Computed values

Compound  Space group  Theory  Electron density of states mass [m_e]  Effective density of conduction states at 300 K [per cm³]  Distance to the next conduction band [eV]  Hole mass [m_e]  Hole density of states mass [m_e]  Effective density of valence states at 300 K [per cm³]
ErBiW2O9  Pnma  r2SCAN meta-GGA  1.9  6.8e+19  0.00  4.2  6.7  4.4e+20
α-Sm2S3  Pnma, #62  r2SCAN meta-GGA  0.39  6.2e+18  0.61  0.85  2.7  1.1e+20